Calculated properties

Si at the Σ11 (332)[1-10] symmetric tilt grain boundary in fcc Al, most stable site, one solute atom per 1.12 nm² | DFT (r2SCAN) | smallest Si-Al spacing around the Si solute 2.59 Å | Bader charge of the silicon solute -2.12 e | atomic volume of the Si solute (Voronoi) 15.6 Å³